First-principles data

| Crystal | Symmetry | Method | Result |
|---|---|---|---|
| Tl2Ba3N4 | Pnna | r2SCAN, of the electrons alone, at long wavelengths | refractive index 2.803; birefringence 0.412 |
| Rb2MgCl4 | I4/mmm | HSE06 | calculated least direct gap 6.59 eV |